Simulation summary

SiO2 on Si(001) (model 3), Si atom (bonded to 3 Si at 2.32 to 2.36 Å; 2.1 Å from the defect's centre; 4.6 Å into the Si from the interface) at a Si vacancy (charge -2; 3.4 Å into the Si from the interface) in a stack by HSE06 ΔSCF (remark: atoms' shifts narrowly missed their lab check; one small model of the interface; the frozen core made Si's shifts 12% too large in test molecules; not converged with the cell's size) → XPS binding-energy shift of Si 2p from the same atom's defect-free value -1.25 eV
nitrided SiO₂/4H-SiC (polar faces), Si atom (bonded to 1 H at 1.48 Å and 3 C at 1.87 to 1.90 Å; bonded to the added H; 0.7 Å into the 4H-SiC from the interface at the Si face (0001) of 4H-SiC) at an O vacancy with added 2 H (charge 0; 1.3 Å into the amorphous SiO2 from the interface at the Si face (0001) of 4H-SiC) in a stack by r2SCAN ΔSCF on HSE06 geometries (remark: atoms' shifts narrowly missed their lab check; one small model of the interface; the frozen core made Si's shifts 12% too large in test molecules) → Si 2p core-level shift (CLS) referenced to the average binding energy inside the 4H-SiC with the defect absent -0.22 eV
HfO2/SiO2 on Si(001) (model 2), Si atom (bonded to 1 F at 1.60 Å, 1 O at 1.63 Å and 2 Si at 2.33 Å; bonded to the added F; 0.6 Å into the Si from the Si/SiO2 interface at the channel's upper face) at a Si dangling bond (backed by two Si and one O) with added F (charge 0; 0.1 Å into the amorphous SiO2 from the Si/SiO2 interface at the channel's upper face) in a stack by PBEsol ΔSCF on HSE06 geometries (remark: atoms' shifts narrowly missed their lab check; one small model of the interface; the frozen core made Si's shifts 12% too large in test molecules) → Si 2p binding energy shift with respect to the average in the interior of defect-free silicon 1.78 eV, ΔE_init(Si 2p) relative to the mean binding energy inside the defect-free Si 1.05 eV, contribution of final-state effects to ΔEB(Si 2p), measured from the mean EB inside the Si without the defect 0.73 eV
HfO₂/SiO₂ on (001) Si₀.₇₅Ge₀.₂₅ coherently strained to silicon, Si atom (bonded to 3 Si at 2.36 to 2.39 Å and 1 Ge at 2.48 Å; 3.7 Å from the defect's centre; 7.4 Å into the Si0.75Ge0.25 from the Si0.75Ge0.25/SiO2 interface at the channel's upper face) at a Si vacancy (charge -1; spin moment 1 μB; 7.3 Å into the Si0.75Ge0.25 from the Si0.75Ge0.25/SiO2 interface at the channel's upper face) in a stack by PBEsol ΔSCF on HSE06 geometries (remark: atoms' shifts narrowly missed their lab check; one small model of the interface; the alloy is an ordered stand-in; the mean of any spin-split line; the frozen core made Si's shifts 12% too large in test molecules) → XPS binding-energy shift of Si 2p from the same atom's defect-free value -0.34 eV